First-principles data

Q: What does r2SCAN give for a neutral vacancy on the O sublattice in tetragonal CrNbO4 in I41md, No. 109?
A: The total magnetic moment difference (cell with one vacancy minus perfect cell) is 0.00 μ_B.

Task: estimate the PBEsol result for trigonal Ni2Ga2Ge in P-3m1, No. 164.
Answer: shear modulus 64 GPa and elastic modulus 166 GPa

Q: What does r2SCAN give for rhombohedral CrSnO2 in R-3m, No. 166 (remark: the magnetic order is undecided)?
A: The magnetic moment per atom is 0.74 Bohr magnetons per atom.

Task: estimate the LDA result for orthorhombic Ca2AgAl in Cmcm, No. 63.
Answer: ρ_calc 3.78 g/cm3, signed distance to the hull of all other phases (positive above) 35 meV/atom and DOS at EF 0.65 per eV per atom

Task: estimate the r2SCAN result for tetragonal TaAu8 in I4/mmm, No. 139.
Answer: volume 17.8 Å³/atom

Q: What does the study of doping limits (r2SCAN, against HSE06's band edges) give for monoclinic K3GaS3 in P21/c, No. 14?
A: The n-type doping limit below the CBM is 0.38 eV and the p-type doping limit above the VBM is 0.34 eV.

Q: What does r2SCAN+rVV10 give for the hexagonal Mg3In (20-21) surface in P63/mmc, No. 194?
A: The surface energy per unit area is 0.77 J/m².

Q: What does r2SCAN+rVV10 give for Cu2HgSnTe4 in I-4?
A: The ρ_calc is 6.69 g/cm3, the signed distance to the hull of all other phases (positive above) is 5 meV/atom and the crystal binding energy relative to isolated atoms is 2.97 eV/atom.
Measurements on Cu2HgSnTe4 (tetragonal, I-42m) find a density of 6.81 g/cm³ (calculated from lattice parameters, X-ray diffraction).

Q: What does HSE06 give for AgInS2 in Pna21?
A: The heat of formation is -0.56 eV/atom.

Task: estimate the the study of adsorption in HSE06 (starting from r2SCAN's structures) result for the monoclinic AgZnGaTe3 (010) surface in Cm, No. 8.
Answer: DFT-HSE06 adsorption energy of atomic oxygen 1.71 eV, DFT-HSE06 adsorption energy of atomic sulfur 0.53 eV and oxygen adsorption energy minus sulfur adsorption energy with the HSE06 hybrid functional 1.18 eV

Task: estimate the r2SCAN result for rhombohedral ErInTe2 in R-3m, No. 166.
Answer: heat of formation -1.13 eV/atom

Q: What does r2SCAN+rVV10 give for monoclinic Rb2CrS3 in C2/c, No. 15?
A: The ρ_calc is 3.27 g/cm3, the signed distance to the hull of all other phases (positive above) is 34 meV/atom and the crystal binding energy relative to isolated atoms is 3.61 eV/atom.

Task: estimate the r2SCAN result for cubic V6NiGe in Pm-3, No. 200.
Answer: bulk modulus B0 200 GPa

Q: What does optB88-vdW give for monoclinic OsMo7Se16 in Cm, No. 8?
A: The magnetic moment per atom is 0.00 Bohr magnetons per atom.

Task: estimate the DD-r2SCANH result for tetragonal ordered K0.5Li0.5F in P4/nmm, No. 129.
Answer: Eg^dir − Eg (DD-r2SCANH) 0.24 eV

Task: estimate the an optimally tuned hybrid (PBE-based, with a spin-orbit correction) result for monoclinic MgZn2(AsO4)2 in P21/c, No. 14.
Answer: calculated band gap indirectness (E_dir − Eg) from the optimally tuned hybrid 0.12 eV